Simulation summary

[HSE06-D3(BJ)//r²SCAN+rVV10 with a ωB97M-V cluster correction] non-crystalline SiO2 bearing 4.1 fluorine atoms per nm², etch step (*O)2SiF2 + H2O(g) → (*O)SiF2(OH) + *OH (H2O breaking the Si-O back bond; once the site has reacted with 1 HF), cleavage of the 1.60 Å bond of the Si initially coordinated by F at 1.56 and 1.57 Å and O at 1.60 and 1.60 Å, cell area 1.45 nm² (remark: r2SCAN+rVV10 missed its lab check on barriers; one patch of a glass that a learned potential made; one site of one small amorphous model; the surface is metastable, as it has a lower form): activation barrier (from the adsorbed state) = 1.22 eV, transition-state energy (relative to the separated reactants) = 0.80 eV, reverse barrier = 1.16 eV